Task: estimate the r²SCAN+rVV10, against HSE06's band edges result for a substitutional Cd impurity at the Si site in SiSeS (P2_1/c).
Answer: donor transition level below the conduction band minimum 3.23 eV, acceptor charge transition level referenced to the VBM 1.88 eV and ionisation energy of the defect's deepest level with respect to the closer band edge 1.81 eV